Task: estimate the PET-OMAD-S (machine-learned potential) result for a substitutional Br impurity at the B site (site 1 of 2) in beta-molybdenum diboride (R$\bar{3}$m) (1 in 16).
Answer: energy of substitution 5.6 eV

Q: What does r²SCAN+D3(BJ)-ATM give for a substitutional H impurity at the O site (6-fold site) in orthorhombic TiNaCsO$_3$ (Cmcm) (1 in 18)?
A: The energy of substitution is 5.4 eV.

Q: What does r²SCAN+rVV10 give for a substitutional Cd impurity at the Ag site in tetragonal Al$_3$Zn$_4$AgBa$_2$ (P$\bar{4}$m2) (1 in 4)?
A: The energy of substitution is -0.1 eV.

Q: What does r2SCAN meta-GGA give for Bi substituting for Te (site 4 of 4) in Cd3Zn5S4Te4 (P3m1) (1 in 12)?
A: The energy of substitution is 1.8 eV.

Q: What does r2SCAN meta-GGA give for a substitutional Cl impurity at the I site (site 2 of 3) in triclinic La$_6$Ge$_3$I$_5$ (P$\bar{1}$) (1 in 10)?
A: The energy of substitution is -0.9 eV.

Q: What does DFT (PBEsol) give for a substitutional Co impurity at the Ni site in trigonal Al$_9$Cu$_4$Ni$_2$ (P$\bar{3}$m1) (1 in 6)?
A: The energy of substitution is -0.1 eV.

Q: What does BEEF-vdW give for a substitutional P impurity at the Ge site in orthorhombic SnGeSi$_6$ (Pmm2) (1 in 4) (remark: doubtful)?
A: The energy of substitution is 0.3 eV.

Task: estimate the r2SCAN meta-GGA result for a substitutional Re impurity at the Zr site in hexagonal Zr$_3$O (P6$_3$22) (1 in 18).
Answer: energy of substitution 2.3 eV

Task: estimate the r2SCAN meta-GGA result for a substitutional Al impurity at the Ge site (4-fold site) in orthorhombic Au$_2$SrGe$_2$ (Cmme) (1 in 12).
Answer: energy of substitution -0.6 eV

Q: What does mBEEF give for a substitutional Y impurity at the La site in tetragonal Al$_6$IrLa (P4/mmm) (1 in 4) (remark: doubtful: it includes the strain energy of another functional's geometry)?
A: The energy of substitution is 0.5 eV.

Q: What does MACE-MPA-0 (machine-learned potential) give for a substitutional As impurity at the N site (next to 2 Ga and 2 In) in orthorhombic Ga$_4$InN$_5$ (Imm2) (1 in 15)?
A: The energy of substitution is 2.4 eV.

Task: estimate the DFT (PBEsol) result for a substitutional Sn impurity at the Po site in cubic La$_4$PoTe$_3$ (Pm$\bar{3}$m) (1 in 4) (remark: doubtful).
Answer: energy of substitution 0.6 eV

Task: estimate the DFT (PBEsol) result for Mn substituting for Ru in Zr3RuRh2 (P4/mmm) (1 in 4).
Answer: energy of substitution 0.8 eV

Q: What does DFT (PBEsol) give for a substitutional Zn impurity at the Sn site in tetragonal Sn$_2$Ni$_9$W (P4/mmm) (1 in 8)?
A: The energy of substitution is -0.2 eV.

Task: estimate the DFT (PBEsol) result for Ga substituting for In (next to 3 Pd, 2 Pt and 6 Ti) in Ti2PtPdIn2 (P-6m2) (1 in 12).
Answer: energy of substitution -0.5 eV

Task: estimate the DFT-LDA result for a substitutional Zn impurity at the Mg site in trigonal Pd$_2$ScMg$_2$ (P$\bar{3}$m1) (1 in 12) (remark: doubtful: it includes the strain energy of another functional's geometry).
Answer: energy of substitution 0.3 eV